First-principles data

HSE06-D3(BJ)//r²SCAN+rVV10 predicts that the reaction [C6H6N]H* + Ru(EtCp)2 → [C6H6N]Ru(EtCp)* + EtCpH (Ru(EtCp)2 = bis(ethylcyclopentadienyl)ruthenium) at a full inhibitor layer of aniline (bound by aniline → aniline*; 3.3 per nm²) on a-HfO2 surface covered with fluorine at 6.7 atoms/nm² (slab cell with a surface area of 1.19 nm²) (remark: not checked against measurements; one patch of a glass that a learned potential made; the slab has a lower form) has a reaction energy including product desorption, relative to the separated reactants of 2.91 eV.
optB88-vdW//r²SCAN+rVV10 predicts that bis(acetylacetonato)dioxomolybdenum adsorbed on a full inhibitor layer of butanethiol (bound by BuSH → C4H9S* + ½ H2; 5.6 per nm²) on bare TiN(100) (1.78 nm² cell) (remark: not checked against measurements; its electronic state is in doubt; the reference layer relaxed to a lower form) has a ΔE_ads for the molecularly adsorbed state (negative = stable) of -0.83 eV.
transition-state theory on HSE06-D3(BJ)//r²SCAN+rVV10 predicts that the reaction O-H* + HfCl4 → O-HfCl3* + HCl at a full inhibitor layer of phenol (bound by phenol + OH* → C6H5O* + H2O; 4.1 per nm²), less one molecule per cell, on amorphous SiO2 with 4.1 OH per nm² (1.45 nm² cell, gas at 10 Pa) (remark: not checked against measurements; one patch of a glass that a learned potential made; the slab has a lower form; with estimated vibrations) has a k_B T² d ln k/dT for the reaction from the adsorbed state at 250 °C of 1.35 eV, a log10 of the first-order rate constant for reaction of the adsorbed species, in s⁻¹, at 250 °C of -1.6, a log10 k_r (reverse reaction, k_r in s⁻¹) at 250 °C of 7.1 and a log10 of the reaction probability per surface collision at 250 °C of -12.3.
transition-state theory on r²SCAN+rVV10 predicts that the reaction Hf(MeCp)2Me(OMe) → C14H19HfO* + H* (by C-H scission; Hf(MeCp)2Me(OMe) = methoxo(methyl)bis(methylcyclopentadienyl)hafnium) at a full inhibitor layer of aniline (bound by aniline → C6H6N* + ½ H2; 2.7 per nm²) on clean W(110) surface (surface cell area 1.48 nm², p = 10 Pa) (remark: not checked against measurements; assumes that the H is carried off; with estimated vibrations) has a log10(r_net / s⁻¹) per site at 150 °C, competing reactions neglected of -0.8, a log10(r_net / s⁻¹) per site at 250 °C, competing reactions neglected of -1.5 and a log10(r_net / s⁻¹) per site at 350 °C, competing reactions neglected of -1.9.
r²SCAN+rVV10 gives the reaction Hf(NEtMe)4 → Hf(NEtMe)3* + NEtMe* (Hf(NEtMe)4 = tetrakis(ethylmethylamido)hafnium) on Ru(0001) at full monolayer H* coverage on fcc sites (slab cell with a surface area of 1.01 nm²) (remark: crowded by its periodic images) a q_Bader of the reacting Ru atom at the transition state of 0.41 e, a q_Bader of the reacting Hf atom at the transition state of 2.35 e and a q_Bader of the reacting N atom at the transition state of -1.00 e.